Calculated properties

| Formula | Symmetry | Theory | Wavelength of the reflectance dip [nm] | Reflectivity at the dip [%] |
|---|---|---|---|---|
| Heusler Ni2HfAl | Fm-3m | DFT-r2SCAN | 650 | 33 |